Calculated properties

DFT-r2SCAN predicts that Mn at the Σ13 (431)[-111] symmetric tilt grain boundary in bcc Mo (substituting for Mo 1.7 Å from the boundary plane, one solute atom per 1.01 nm²) (remark: this method missed its lab check) has a segregation energy from a substitutional site in bulk Mo (negative if bound) of -0.04 eV.